We ran PBE0-D3(BJ) on r2SCAN+rVV10 geometries on the reaction Ge-Ge + NH3 → Ge-NH2 + H-Ge of one molecule with one Ge-Ge bond in amorphous GeSe (at one 2.47 Å bond picked as typical, with the attacked Ge bonded to 2 Se and 2 Ge, and the leaving Ge to 2 Se and 2 Ge at angles of 91°, 102° and 151° to the bond) (remark: barely checked against measurements; a learned potential made the glass; probably about 0.2 eV too low, to judge by coupled cluster on molecules) and found that its relative TS energy ΔE<sub>TS</sub> (w.r.t. the gas-phase reactant and guest-free glass) is 2.14 eV and its activation energy relative to the molecule's lowest-energy state next to the bond is 2.26 eV.

When the first intermediate in the aqueous cleavage of the Ti-O bond of TiF3-OSi(OH)3 (a cluster model of a silicate of Ti) by H3PO4 (3 further explicit waters, etchant at 1 mol/L, a path on which the metal first binds the new group; at this point: with the bond whole and a new group other than water on the metal) is calculated with ωB97M-V/SMD//B3LYP-D4, the bond order (Wiberg) of the Ti–O linkage to the departing fragment is 0.97, the intrinsic atomic orbital (IAO) charge on the Ti center is 1.59 e and the IAO charge on the leaving O is -0.85 e.

We ran harmonic transition-state theory on RPBE//rev-vdW-DF2 on the reaction AlH(CH3)2* → Al(CH3)2* + H* on Al-terminated RuAl(100) precovered with 5.6 Cl per nm² (1.07 nm² cell) (remark: the barrier may be too high, as the path starts above the reactants' lowest state; the search may have missed a lower arrangement of the layer) and found that its decadic logarithm of the forward rate coefficient in s⁻¹ at 200 °C is 5.1, its decadic logarithm of the forward rate coefficient in s⁻¹ at 300 °C is 6.7, its decadic logarithm of the forward rate coefficient in s⁻¹ at 400 °C is 7.7, its common logarithm of the rate constant of the back reaction in s⁻¹ per site, at 300 °C and unit coverages is 4.7 and its log10(s<sub>r</sub>) at 300 °C, with s<sub>r</sub> the reactive sticking coefficient without blocking by the layer is -5.2.

When a vacancy–aluminum defect pair (V<sub>Ga</sub>–Al<sub>Zn</sub>) in InGaZnO<sub>4</sub> (IGZO) (P2/m) (with its cations ordered, net spin 1 μB at charge -1 and 0 μB at charge -2) is calculated with r²SCAN (remark: one charge is never the lowest (negative U); the same atoms are lower as another defect), the generalised configuration coordinate offset ΔQ between the -1 and -2 charge states is 1.17 amu^½ Å and the largest single-atom relaxation between charge states -1 and -2 is 0.06 Å.

We ran r2SCAN+rVV10 on a sodium adatom on iron (100) (remark: this method missed its lab check on metal adatoms) and found that its adsorption energy relative to the free atom (negative = bound) is -1.621 eV.

When O-site vacancy in amorphous quaternary In–Si–Zn–O, In:Si:Zn = 3:1:2 is calculated with DD-PBE0 (remark: a learned potential made the glass; not checked against measurements; leaves out sites that trap nothing; some of its traps are shallow in r2SCAN, and may ionise in a larger cell), the spread (1σ) of the +2/0 defect transition level over sites is 0.52 eV, the spread (1σ) of the +2/0 defect transition level over sites, once any downhill hop has occurred in each charge state is 0.43 eV and the σ of the (+2/0) transition level over sites, same site for both charge states is 0.58 eV.

We ran optB88-vdW//rev-vdW-DF2 on the reaction cyclo[CCCCHCHCH]* → CCHCHCHCC* on Si/Ti-terminated C54-TiSi2(131) (axes a < b < c) (remark: not checked against measurements) and found that its reaction energy relative to isolated adsorbed species, without coadsorbate interactions is -0.13 eV.

We ran RPBE on B substituting for Si at the coincidence interface of Si-terminated NiSi2(111) with N-terminated TiN(111) (one solute atom per 0.88 nm², matched at 7:12 surface cells, rotated by 10.9°, TiN strained by -2.8% and -2.8%) (remark: the same calculation in r2SCAN missed its lab check; an idealized interface, with no sites tried inside the TiN; the conductor would break within itself first; the fracture surfaces are metastable) and found that its Δ(2γ_int) per solute atom in the Rice-Wang model, solute on the TiN fracture surface (negative = embrittling) is -1.16 eV.

When the reaction Rh(CO)2* → Rh(CO)* + CO* on Al/Rh-terminated RhAl(110) precovered with 11.9 Al per nm² (1.01 nm² cell) is calculated with harmonic transition-state theory on RPBE//rev-vdW-DF2 (remark: the barrier may be too high, as the path starts above the reactants' lowest state), the decadic logarithm of the forward rate coefficient in s⁻¹ at 200 °C is 2.1, the decadic logarithm of the forward rate coefficient in s⁻¹ at 300 °C is 3.9 and the decadic logarithm of the forward rate coefficient in s⁻¹ at 400 °C is 5.1.

We ran HSE on Cl on Sb's site in Al8SbAs7 (F-43m) (an ordered alloy, with the pure elements as reservoirs) (remark: not checked against measurements) and found that its midgap formation energy is 0.04 eV, its most stable charge state with the Fermi level at midgap is 2 e, its formation energy at the VBM for charge state +2 is -1.62 eV, its formation energy at the VBM for charge state +1 is -0.33 eV and its formation energy at the VBM for charge state 0 is 1.06 eV.

We ran dielectric-dependent r2SCAN hybrid on r2SCAN geometries on N-site P at a full basal ⟨a⟩ screw dislocation in GaN (gallium(III) nitride) (P6<sub>3</sub>mc) (Burgers vector 1/3⟨11-20⟩, line along ⟨11-20⟩, core structure: shuffle set, in the middle of a six-membered ring, one defect per 12.7 Å of line) (remark: the same calculation in r2SCAN missed its lab check in Si) and found that its segregation energy to the dislocation for charge state 0, sign chosen so that positive means attraction is 1.09 eV.

We ran transition-state theory on rev-vdW-DF2//r2SCAN+rVV10 on the ligand transfer F* + SiCl3(CH3) → Cl* + SiFCl2(CH3), which hands Cl to a top Zn atom (originally bonded to 5 F) on ZnF2(110) (1.65 nm² cell) (remark: r2SCAN+rVV10 missed its lab check on barriers) and found that its base-10 logarithm of the forward rate per unoccupied site in s⁻¹, from the gas at 1 Torr, 150 °C is 0.3, its base-10 logarithm of the forward rate per unoccupied site in s⁻¹, from the gas at 1 Torr, 250 °C is 0.3, its base-10 logarithm of the forward rate per unoccupied site in s⁻¹, from the gas at 1 Torr, 350 °C is 0.3, its log10 of the rate constant (s⁻¹) from the adsorbed state at 150 °C is 3.2, its log10 of the rate constant (s⁻¹) from the adsorbed state at 250 °C is 4.8 and its log10 of the rate constant (s⁻¹) from the adsorbed state at 350 °C is 5.9.

When a vacancy–nitrogen defect pair (V<sub>O</sub>–N<sub>O</sub>) in sapphire (aluminium oxide) (net spin 0 μB at charge +3 and 1 μB at charge +2, in a metastable form at charge +2) is calculated with r²SCAN (remark: it has rearranged away from the named sites; one vibration describes it poorly; from an extrapolated curve; such values missed their lab check), the Huang–Rhys factor for lattice relaxation after the charge-state change +2 → +3, evaluated in charge state +3 is 43.

We ran r2SCAN+rVV10 on the etch step (*Ge)Si(OH)3 + HF(g) + H2O(g) → *GeH + H2O(g) + SiF(OH)3(g) (HF breaking the last Si-Ge back bond, with H2O as the proton's relay) on H-Ge(111) surface with each top Ge atom singly terminated (1.25 nm² cell) (remark: this method missed its lab check on barriers) and found that its barrier height ΔE‡ above the adsorbed pre-reaction complex is 1.07 eV, its transition-state energy relative to the separated reactants is -0.06 eV and its reverse barrier from the adsorbed products is 1.78 eV.

When the band of the Ge-H stretch of GeH bonded to Ge and two Si (one mode per cell) at the reacting site before the step Si-H* + Hf(NEtMe)4 → Si-Hf(NEtMe)3* + HNEtMe on Si0.5Ge0.5(100)-(2×1), with one H on each dimer atom (1.2 nm² cell) is calculated with rev-vdW-DF2 (remark: one random arrangement of the alloy), the average interatomic distance in the bonds that stretch is 1.554 Å.

When one scandium atom on free-standing monolayer 1H-MoTe<sub>2</sub> with oxygen in place of one tellurium of the upper face is calculated with r2SCAN+rVV10 (remark: not checked against measurements; the highest hop lies on one face, not in the crossing; at its deepest site the atom has taken the place of one Mo, which it pushed off), the permeation barrier across the sheet, referenced to the lowest-energy site is 3.28 eV.

When an O atom (bonded to 2 In and 1 Zn; 2.75 Å from the defect) at interstitial H (charge -1; as H on metal; nearest metals Zn at 1.6 Å, In at 1.9 Å, Zn at 2.7 Å, Zn at 3.0 Å and Zn at 3.1 Å) in amorphous In-Zn oxide (In:Zn = 1:3) is calculated with r²SCAN (remark: such values missed their lab check; a learned potential made the glass; usually not the lowest form at this charge), the C_Q(¹⁷O) is 4.80 MHz and the electric field gradient asymmetry parameter is 0.06.

We ran PBEsol ΔSCF on r2SCAN geometries on Cd on In's site next to Si on In's site in zinc-blende InP (F-43m) (charge 0, atom: Si with 4 P at 2.26 to 2.30 Å, part of the defect) (remark: such values missed their lab check; one k-point can split like atoms by about 0.3 eV; the frozen core may make Si's shifts 10 to 20% too large) and found that its Si 2p core-level shift with respect to Si_In in the +1 charge state is -0.28 eV.

We ran HSE on nitrogen incorporated on the oxygen sublattice (N<sub>O</sub>) in anatase (titania) (net spin 0 μB at charge +5 and 1 μB at charge +4) (remark: it has rearranged away from the named sites; one charge is never the lowest (negative U); the host also self-traps holes; from an extrapolated curve; such barriers missed their lab check, and real ones can be far lower) and found that its Marcus barrier for hole capture in charge state +4 is 0.10 eV.

When V_O close to the interface of SiO<sub>2</sub> with unstrained Si<sub>0.5</sub>Ge<sub>0.5</sub>(001) (0.1 Å into the Si0.5Ge0.5 from interface 1, total charge 0, reaction: Si-Si + H2 → Si-H + H-Si) is calculated with HISS (remark: one path at one site in one model; not checked against measurements), the E<sub>TS</sub> − E<sub>FS</sub> is 2.01 eV.

When a potassium–carbon defect pair (K<sub>i</sub>–C<sub>O</sub>) in low quartz (silicon dioxide) (net spin 1 μB at charge +2 and 2 μB at charge +1, in a metastable form at charge +1) is calculated with HISS (remark: it has rearranged away from the named sites), the generalised configuration coordinate offset ΔQ between the +2 and +1 charge states is 8.89 amu^½ Å and the largest single-atom relaxation between charge states +2 and +1 is 0.78 Å.

We ran r2SCAN with semicore states on a Zn atom (bonded to 4 O at 1.92 to 1.99 Å) in amorphous indium-zinc oxide (2:1 In:Zn) (defect-free, quenched sample 4) (remark: such values missed their lab check; a learned potential made the glass) and found that its QCC C_Q for Zn-67 is -9.0 MHz.

We ran rev-vdW-DF2 on a parallel bilayer of WSi2N4 in AbBcBbA BcCaCcB stacking (at -4% biaxial strain, sites lettered from the bottom, anions in capitals) (remark: not checked against measurements) and found that its calculated energy gap is 2.52 eV.

When iridium incorporated on the indium sublattice (Ir<sub>In</sub>) in c-indium sesquioxide (S6-symmetric In site, charge +1, 1 unpaired electron, no free-carrier scattering, 1e20 defects/cm³) is calculated with HSE06 (partly with r2SCAN force constants) + T-matrix and Boltzmann transport (remark: the same calculation in r2SCAN missed its lab check on dopants that give free carriers; the defect's scattering is probably a little low; leaves out scattering by the defect's spin or reorientation), the lattice thermal conductivity at 300 K with a boundary scattering length of 20 nm is 3.65 W/m·K, the lattice thermal conductivity at 300 K with a boundary scattering length of 100 nm is 5.97 W/m·K and the lattice thermal conductivity at 300 K with a boundary scattering length of 1000 nm is 9.82 W/m·K.